First-principles data

[r2SCAN+rVV10 and r2SCAN] Sn2P2S6 (R-3): electron Fröhlich coupling constant = 2.87, electron-polaron binding energy Eb = 61 meV, Fröhlich polaron coupling constant for holes = 2.23, binding energy of the hole polaron = 49 meV, effective mass of the hole polaron = 1.1 m0, mean energy of the longitudinal polar phonons = 22 meV
[r2SCAN] Sr₂Zn₂Sb₂O (#194): electron Fröhlich coupling constant = 0.643, electron-polaron binding energy Eb = 18 meV, effective mass of the electron polaron = 0.31 m0, Fröhlich polaron coupling constant for holes = 0.588, binding energy of the hole polaron = 17 meV, effective mass of the hole polaron = 0.36 m0